Simulation summary

DFT-r2SCAN run on Cu5Al2Ga [Fmmm] finished: density of electronic states g(E) within roughly 0.4 eV on either side of the Fermi level = 0.197 states/eV per atom
DFT-r2SCAN run on Cd2ZnS2Se [P1] finished: unit-cell parameter a = 4.076 Å, unit cell dimension b = 7.124 Å, c = 10.88 Å
N12-SX run on BaMg3 (110) surface [Fm-3m], film thickness 11.0 Å finished: density of electronic states g(E) within roughly 0.2 eV on either side of the Fermi level = 0.582 states/eV per atom
DFT-HSE06 run on Ta2W2MoS10, neutral Vac_Ta center (site 1 of 2) in a sheet, 30-atom simulation cell finished: calculated width of the largest electronic gap close to E_F = 0.210 eV, calculated gap between the highest occupied and lowest unoccupied levels = 0.000 eV